| compound | space group | case | method | remark | result |
|---|---|---|---|---|---|
| an intermediate of the gas-phase ligand exchange SnCl2 + BBr3 → SnBrCl + BBr2Cl | - | singlet, with both the old and the new bonds | ωB97X-D3(BJ) | - | Sn-Cl distance (bond that the reaction breaks) 2.66 Å; Sn-Cl Mayer bond order (bond that the reaction breaks) 0.45; B-Br distance (bond that the reaction breaks) 2.10 Å; B-Br Mayer bond order (bond that the reaction breaks) 0.88; Sn-Br distance (bond that the reaction forms) 2.73 Å; Sn-Br Mayer bond order (bond that the reaction forms) 0.54 |
| AlN | - | complex of boron replacing aluminum and zirconium replacing aluminum, ground-state structure at each charge state q | DFT-HSE06 | not checked against measurements | lowest principal value of the elastic dipole (positive if it expands the crystal) (charge 0) -6.8 eV; middle principal value of the elastic dipole (positive if it expands the crystal) (charge 0) -0.8 eV; highest principal value of the elastic dipole (positive if it expands the crystal) (charge 0) 3.9 eV |
| amorphous Ga-Zn mixed oxide with a molar Ga-to-Zn ratio of 2:1 | - | Ga atom (bonded to 4 O; 2.95 Å from the defect) at an O vacancy holding two H (charge +2; as one H on metal and a hydroxyl; the missing O was bonded to 2 Ga and 1 Zn; nearest metals Zn at 1.7 Å, Ga at 1.8 Å, Ga at 3.1 Å, Ga at 3.3 Å and Ga at 3.3 Å) | LAK on r2SCAN geometries | such values missed their lab check; a learned potential made the glass; includes a lasting rearrangement of the glass | quadrupole coupling C_Q of ⁷¹Ga -18.4 MHz |
| adsorbed (CH3)3In on a bare InAs(110) surface | - | molecularly adsorbed at 0.64 per nm² | r2SCAN+rVV10 | this method missed its lab check; partly dissociated, with a bond stretched by over 18%; at best metastable, as a reacted form is lower in r2SCAN+rVV10 | adsorption energy (negative if bound) -1.34 eV |
| amorphous mixed oxide of indium, gallium and zinc in the atomic proportions 1:2:1 | - | Ga atom (bonded to 4 O at 1.82 to 1.88 Å) (the higher in coupling of 2 such), quenched structure 7, no defects | LAK on r2SCAN geometries | such values missed their lab check; a learned potential made the glass | quadrupole coupling C_Q of ⁷¹Ga 18.3 MHz |
| amorphous In-Zn mixed oxide with a molar In-to-Zn ratio of 1:2 | - | 17 O atoms (those within 4 Å of the defect) at an O vacancy with one H 2.4 Å away (charge -1; as H on metal; the missing O was bonded to 2 In and 2 Zn; the metals nearest to the vacant site are In at 1.8 Å, Zn at 2.2 Å, In at 2.4 Å, Zn at 2.4 Å and Zn at 3.5 Å) | DFT-r2SCAN | not checked against measurements; a learned potential made the glass; it may ionize in a larger cell; metals trap two of the electrons, and in HSE06 such forms are almost never as stable as charge +1; without the cell's charged background, about 0.2 eV higher per unit of positive charge | mean initial-state O 1s binding-energy shift (relative to the same atoms without the defect) -0.04 eV |
| the reaction 5 Mo(C6H6)2(g) + 3 SiCl4(g) + 6 H2(g) → Mo5Si3(s) + 10 C6H6(g) + 12 HCl(g) | - | - | ωB97M(2) with measured sublimation enthalpies and rev-vdW-DF2's formation energy of the solid | the same calculation in ωB97M-V missed its lab check | reaction enthalpy at 298 K -0.62 eV |
| 4H-SiC | P63mc | Al on C's site, 4H polytype, hexagonal (h) C site, charge +4, 1 unpaired electron, Al relaxed off the site, like an interstitial beside a vacancy, no free-carrier scattering, 1e20 defects/cm³ | HSE06 (partly with r2SCAN force constants) + T-matrix and Boltzmann transport | the same calculation in r2SCAN missed its lab check on dopants that give free carriers; the defect's scattering is probably a little low; leaves out scattering by the defect's spin or reorientation; rough, as its electronic state depends on the k-points | mean phonon-defect scattering rate from the force-constant change alone (2 THz) 2.6 ns⁻¹; mean phonon-defect scattering rate from the force-constant change alone (3 THz) 22 ns⁻¹; mean phonon-defect scattering rate from the force-constant change alone (4 THz) 140 ns⁻¹; mean phonon-defect scattering rate from the force-constant change alone (6 THz) 310 ns⁻¹; mean phonon-defect scattering rate from the force-constant change alone (8 THz) 200 ns⁻¹; mean phonon-defect scattering rate from the force-constant change alone (12 THz) 200 ns⁻¹ |
| Ni(C2H5)Cl* → Ni(C2H4)Cl* + H* on the Al-terminated Ni2Al3(10-11) surface | - | - | optB88-vdW//rev-vdW-DF2 | this method puts whole depositions too far uphill; a bond is so stretched that an adsorbate may be little more than its pieces | reaction energy (each species adsorbed separately) -0.17 eV |
| a-InGaZnO4 (cooling rate 270 K/ps) | - | O atom (neighbours Ga at 1.91 Å (which has 5 O), Ga at 1.91 Å (5 O), In at 2.20 Å (5 O); 3.59 Å from the defect) at an O vacancy with one H 3.6 Å away (charge -1; as H on metal; the missing O was bonded to 2 In and 1 Ga; the metals nearest to the vacant site are Zn at 1.5 Å, In at 1.9 Å, Zn at 2.1 Å, Zn at 2.6 Å and Ga at 3.0 Å) | DFT-r2SCAN | such values missed their lab check; a learned potential made the glass; metals trap two of the electrons, and in HSE06 such forms are almost never as stable as charge +1; includes a lasting rearrangement of the glass | quadrupole coupling C_Q of ¹⁷O 3.28 MHz; field-gradient asymmetry η 0.73 |
| amorphous HfO2 on amorphous SiO2 | - | added O atom (bonded to 4 Hf at 2.13 to 2.39 Å; 1.7 Å into the amorphous HfO2 from the interface) at interstitial O (charge +2; 1.8 Å into the amorphous HfO2 from the interface) in a stack | r2SCAN ΔSCF on HSE06 geometries | atoms' shifts narrowly missed their lab check; one small model of the interface; includes a wider rearrangement of the stack; atoms move off their sites | core-level O 1s binding-energy shift (relative to the mean line inside the amorphous HfO2 without the defect) 0.88 eV |
| Rh | Fm-3m | Cu randomly substituted for Rh, defect-to-lattice-site ratio 12.0:100, frozen ions, orientationally averaged | PBEsol + Kubo-Greenwood | - | residual resistivity 27.7 μΩ cm; residual resistivity per defect concentration 2.3 μΩ cm per % of sites |